Calculated properties

formula; space group; system; method; computed band gap [eV]
SrLa5In4(110) surface; P4/mmm, No. 123; film 8.3 angstroms in thickness; DFT (r2SCAN); 0.00
CaMgIn; Pnma, No. 62; -; AM05; 0.00
K2PdS2; Cmc21; -; hybrid DFT (HSE06); 2.30
YAgSi(100) surface; Pnma, No. 62; film 14.1 angstroms in thickness; hybrid DFT (HSE06); 0.00
BaMgCu2(11-20) surface; R-3m, No. 166; film 9.0 angstroms in thickness; hybrid DFT (HSE06); 0.00
SrAu2SiSe4; I222; (100) surface, 9.8 Å film; PBEsol+D3; 1.78
TaAs2(010) surface; C2/m, No. 12; film 5.1 angstroms in thickness; hybrid DFT (HSE06); 0.00
YZrZn2(110) surface; P4/mmm, No. 123; film 9.6 angstroms in thickness; HISS; 0.00